Calculated properties

La2MgZnSe5 (No. 36) by r2SCAN -> maximum squared thickness-shear coupling factor 0.3 %, highest transverse thin-film piezoelectric coefficient e_31,f 0.32 C/m², largest energy harvesting figure of merit e_31,f²/ε 0.56 GPa